Simulation summary

crystal & case & method & remark & base-10 logarithm of the rate constant over the barrier, in s⁻¹, at 25 °C & base-10 logarithm of the rate constant over the barrier, in s⁻¹, at 250 °C & base-10 logarithm of the rate constant over the barrier, in s⁻¹, at 600 °C \\
\hline
Si(100)-(2×1), with one H on each dimer atom & etch step (*Si)SiCl3 → *SiCl + SiCl2(g) (SiCl2 leaving; once the site has reacted with 2 HCl), 1.18 nm² cell & transition-state theory on RPBE//r2SCAN+rVV10 & r2SCAN+rVV10 missed its lab check on barriers; the products lie above the transition state & -11.4 & -0.6 & 5.1 \\